DFT results

- gas-phase protonolysis CpNi(NO) + N2H4 → Ni(NH2NH)(NO) + CpH: ωB97X-D3(BJ) (remark: spin-contaminated) Ni-N distance (new bond in the first product) 1.79 Å, Ni-N Mayer bond order (new bond in the first product) 1.12, Hirshfeld charge on the Ni in the first product 0.23 e